pair of neutral Si and Xe atoms in vacuum, lowest electronic state found by scalar-relativistic r2SCAN -> E<sub>HOMO</sub> at R = 2 Å -4.02 eV, E<sub>HOMO</sub> at R = 2.2 Å -4.13 eV, E<sub>HOMO</sub> at R = 2.4 Å -4.23 eV, E<sub>HOMO</sub> at R = 2.6 Å -4.33 eV, E<sub>HOMO</sub> at R = 2.8 Å -4.42 eV
pair of neutral P and Y atoms in vacuum, lowest electronic state found by scalar-relativistic r2SCAN -> E<sub>HOMO</sub> at R = 1.1 Å -3.20 eV, E<sub>HOMO</sub> at R = 1.2 Å -3.27 eV, E<sub>HOMO</sub> at R = 1.3 Å -2.82 eV, E<sub>HOMO</sub> at R = 1.4 Å -2.49 eV, E<sub>HOMO</sub> at R = 1.5 Å -3.40 eV, E<sub>HOMO</sub> at R = 1.6 Å -3.59 eV